Simulation summary

1. LiMoO₂ (Pmmn, no. 59): r2SCAN+U energy above competing phases 30 meV/atom
2. Zn2Be2Se3S (Pmn21): r2SCAN energy above competing phases 53 meV/atom, cohesive energy 3.55 eV/atom
3. NaLi2TaO4 (C2/c): r2SCAN energy above competing phases 14 meV/atom
4. MgCdBe₂S₄ (Pc, no. 7): r2SCAN energy above competing phases 44 meV/atom